Calculated properties

The (11-20) face of VCoNiSi<sub>3</sub> (vanadium cobalt nickel silicide) (space group R3m, No. 160) (5.7 Å film) was studied in DFT (PBE) (remark: doubtful), where its E<sub>vac</sub> − E<sub>F</sub> equals 4.56 eV.

The (11-20) surface of Nb3CN2 (space group P-6m2) (9.0 Å film) was studied in DFT (PBE), where its E<sub>vac</sub> − E<sub>F</sub> equals 4.03 eV.

Within DFT (PBEsol), a pyrite-type nickel disulphide(001) slab (space group Pa-3, No. 205) (11.0 Å film) is found to have an E<sub>vac</sub> − E<sub>F</sub> of 4.99 eV.

a C49 hafnium digermanide(001) slab (3.8 Å film) was studied in DFT (PBE), where its E<sub>vac</sub> − E<sub>F</sub> equals 4.32 eV.